Computed values

Within r2SCAN, the 4H-SiC (0001)/PtSi interface is found to have an interface energy of 1.30 J/m^2.
Within r2SCAN with hybrid band edges, 4H-SiC covered by a-Zr₀.₇Ti₀.₃O₁.₄₅N₀.₃₆ (remark: a learned potential made the glass) is found to have a valence band discontinuity ΔE_v (positive if higher in the semiconductor) of 1.196 eV.
Within HSE06 + SOC, the AlₓGa₁₋ₓAs (x = 0.3125)–In₀.₀₆₂₅Al₀.₅₆₂₅Ga₀.₃₇₅As₀.₇₅P₀.₂₅ heterointerface on a (001) GaAs substrate is found to have a conduction band discontinuity ΔE_c (positive if higher in the second layer) of -0.023 eV, a valence band discontinuity ΔE_v (positive if higher in the first layer) of 0.231 eV, a calculated bandgap of the first layer of 1.718 eV and a calculated bandgap of the second layer of 1.926 eV.
Within r2SCAN+rVV10, a film of MnIr (101) (P4/mmm) on MgCN₂ (01-12) (R-3m) is found to have a closest atomic contact across the interface of 2.24 angstrom and an interface dipole potential step ΔV of 1.35 eV.